Calculated properties

Within r²SCAN, AgAuPd8 [P2/m] is found to have a bulk modulus K of 172 GPa.